Calculated properties

monoclinic Zn8Se7S (C2, #5) by HSE06 -> computed VBM–CBM gap 2.4 eV
monoclinic AlScCu2O4 (C2/m, #12) by r2SCAN -> computed VBM–CBM gap 2.3 eV
tetragonal RuZrO4 (I4_1/amd, #141) by r2SCAN -> computed VBM–CBM gap 1.1 eV
monoclinic SnMgLa2Te6 (Pm, #6) by r²SCAN+rVV10 -> computed VBM–CBM gap 0.0 eV
hexagonal PdOsLu (P6_3/mmc, #194) by r2SCAN -> computed VBM–CBM gap 0.0 eV
triclinic Te2SO3 (P1, #1) by r²SCAN+rVV10 -> computed VBM–CBM gap 0.0 eV
TiFeP (Pnma) by r2SCAN -> computed VBM–CBM gap 0.0 eV
tetragonal LiBrF4 (P4/nmm, #129) by r2SCAN -> computed VBM–CBM gap 3.8 eV
trigonal Mg2BaSb2 (P-3m1, #164) by HSE06 -> computed VBM–CBM gap 1.4 eV
monoclinic B4C (Cm, #8) by HSE06 -> computed VBM–CBM gap 3.8 eV; vs lab value: B4C (icosahedral, R-3m): band gap 2.0 eV
monoclinic N2S3Cl2 (P2_1, #4) by HSE06 -> computed VBM–CBM gap 1.9 eV
YCr2Mo5O12 (R3) by r²SCAN+U -> computed VBM–CBM gap 2.7 eV
hexagonal Sc2Te (P6_3/mmc, #194) by HSE06 -> computed VBM–CBM gap 0.0 eV
monoclinic Pt3Se2 (P2_1/m, #11) by r²SCAN+rVV10 -> computed VBM–CBM gap 0.0 eV
rhombohedral NiMgO2 (R-3m, #166) by r²SCAN+U -> computed VBM–CBM gap 3.9 eV
cubic CoGe7 (P-43m, #215) by r2SCAN -> computed VBM–CBM gap 0.0 eV
tetragonal YB3O6 (I-42d, #122) by HSE06 -> computed VBM–CBM gap 7.4 eV
triclinic Ti2K4NH2OF15 (P1, #1) by GW (G0W0@r²SCAN) -> computed VBM–CBM gap 7.2 eV
orthorhombic NiLu2O4 (Pnma, #62) by r²SCAN+U -> computed VBM–CBM gap 3.3 eV
monoclinic Mo2La2Te5 (C2/m, #12) by r²SCAN+rVV10 -> computed VBM–CBM gap 0.0 eV
GeSiO4 (I-4) by r2SCAN -> computed VBM–CBM gap 5.6 eV
CrVO(PO4) (C2/c) by HSE06 -> computed VBM–CBM gap 2.0 eV
RbLi(NO3)2 (I-42d) by HSE06 -> computed VBM–CBM gap 5.4 eV
rhombohedral VAlFe2O6 (R3, #146) by HSE06 -> computed VBM–CBM gap 2.0 eV